Calculated properties

formula & symmetry & system & method & remark & result & expt. \\
\hline
Cs3Au2Cl3IBr & I-4m2 & - & hybrid DFT (HSE06) & - & density 4.704 g cm⁻³; mean distance to the closest neighbouring atom 3.028 Å; unit-cell parameter a 5.292 Å; lattice parameter c 27.88 Å; mean first-shell distance at the Au site 2.495 Å & - \\
tetragonal Ti3WCoAl5 & P4mm, No. 99 & - & PET-OMat-S (machine-learned potential) & - & Hill-averaged shear modulus GH 65.47 GPa; Hill Young's modulus EH 168.8 GPa; c11 225.1 GPa; c12 63.61 GPa; c13 112.1 GPa; c33 172.6 GPa & - \\
monoclinic Cs2Te5 & C2/m, No. 12 & - & DFT (PBEsol) & - & calculated minimum vertical band gap 0.309 eV & - \\
2H-tungsten(IV) telluride & P63/mmc, No. 194 & 4 GPa & TM & - & strong-absorption edge at α = 10 × 10⁴ cm⁻¹ 1.415 eV; reflectance at 589 nm 45.84 %; real part of the complex refractive index at 589 nm 4.772; imaginary part of the refractive index at 589 nm 1.387; real part of the complex refractive index at 193 nm 1.595; imaginary part of the refractive index at 193 nm 2.111 & - \\
Na2Au2SeS5 & C2 & - & TPSS & - & hole effective mass (harmonic mean over directions) 1.109 m_0 & - \\
monoclinic MgMnMo2O8 & P2, No. 3 & (010)-plane biaxial strain: +1%, cell clamped out of plane & hybrid DFT (HSE06) & - & calculated band gap 2.7 eV & - \\
tetragonal ScPt6Ga & P4/mmm, No. 123 & - & hybrid DFT (HSE06) & - & V/N 15 A^3/atom & - \\
trigonal WMoSSe2Te & P3m1, No. 156 & - & SCAN+rVV10 & - & V/N 21 A^3/atom & - \\
rhombohedral ScInSe2 & R-3m, No. 166 & in the unit cell of DyInSe2 & DFT (PBEsol) & doubtful: the gap is so narrow that the bands may be crossed or inverted & calculated minimum vertical band gap 0.442 eV & - \\
LaNiO3 & R-3c & - & DFT (PBEsol) & - & mean density of states in a window of roughly ±0.2 eV centred on EF 0.392 states/eV per atom & - \\
tetragonal CaRuCuSi2 & I-4m2, No. 119 & biaxially strained by -0.5% in the (001) plane & hybrid DFT (HSE06) & - & calculated band gap 0.0 eV & - \\
rhombohedral W2Hf3C5 & R-3m, No. 166 & - & DFT (r2SCAN) & - & mean density of states in a window of roughly ±0.2 eV centred on EF 0.317 states/eV per atom & - \\
orthorhombic In3Ga5P5As3 & Pmm2, No. 25 & - & DFT (PBEsol) & - & conduction-band effective mass 0.05 m_0 & - \\
Ga2Al2N3P & R3m & - & PET-MAD-S 1.6 (machine-learned potential) & - & c44 74.77 GPa; ν_VRH 0.285; empirically predicted hardness HV 12.12 GPa; longitudinal acoustic velocity (polycrystalline average) 7.846 km/s; transverse acoustic velocity vT in polycrystalline form 4.299 km/s; Debye characteristic temperature from elastic data 611.1 K & - \\
brookite TiO2 & Pbca & +4.5% shear strain between [010] and [001] & DFT (r2SCAN) & - & hole effective mass (harmonic mean over directions) 1.580 m_0; strain energy per atom 6.653 meV/atom; shear stress τ 4.354 GPa & unstrained TiO2 (anatase, I41/amd): hole mass 0.8 m_e (298 K) \\
LaIrZn & P-62m & - & DFT (r2SCAN) & - & mean density of states in a window of roughly ±0.2 eV centred on EF 0.453 states/eV per atom & - \\